Within rev-vdW-DF2, the reaction Ir(CH2CHCHCH2)(Cp)* + O* → Ir(CH2CHCHCH2)* + cyclo[CH(O)CHCHCHCH]* on Ir(211) (remark: this method missed its lab check; the barrier may be far too high, as the path may not begin at the reactant's lowest pose; DFT didn't follow the whole path) is found to have an activation barrier from the separately adsorbed reactants of 3.68 eV.